According to r2SCAN, (N₂)_i in a-GaZnO (Ga:Zn = 2:1) (at a site beside a void where it rests at charge 0 as an N2 molecule, with N bonded to no metal, and N bonded to Zn at 2.20 Å, Fermi level at the conduction band minimum, against N2 gas) (remark: a learned potential made the glass; not checked against measurements; without dispersion; one site in one model) has a charged-state formation energy (q = 0) of 0.95 eV.